Formula; Case; Functional; Remark; ΔrH(298 K) [eV]
the reaction Ni(acac)2(g) + 12 N2O(g) → Ni(s) + 6 CO2(g) + 4 CO(g) + 7 H2(g) + 12 N2(g); acac: acetylacetonate; ωB97M-V with measured sublimation enthalpies; this method missed its lab check; -31.82